At the DFT (r2SCAN) level, the (110) face of InSn (P4/mmm, No. 123) (7.0 Å thick layer) shows an electronic density of states near the Fermi level (within about 0.2 eV) of 0.435 states/eV per atom.

At the BLYP level, CoNiAl₂ (Pmma, No. 51) shows an electronic density of states near the Fermi level (within about 0.2 eV) of 0.543 states/eV per atom.

According to DFT (LDA), the (100) surface of FeB-type HfSi (Pnma) (6.8 Å film) has an electronic density of states near the Fermi level (within about 0.2 eV) of 0.459 states/eV per atom.

According to vdW-DF-cx, a (11-20) slab of CoPt (approx. thickness: 8 Å, orientation: {110} (parent cubic basis), substitution: Ir for outermost Co) has an electronic density of states near the Fermi level (within about 0.2 eV) of 1.405 states/eV per atom, a spin polarization P close to the Fermi level of -26.95 % and a largest atomic spin magnetic moment of 1.813 Bohr magnetons.